Computed values

According to HSE12, TiP-type ZrAs (+5.4% [11-20]/[0001] shear strain) has a DOS near EF (about ±0.2 eV) of 0.232 states/eV per atom.

At the DFT (LDA) level, Ga3BaSi (space group I4mm) shows an atomic volume of 20.9 A^3/atom.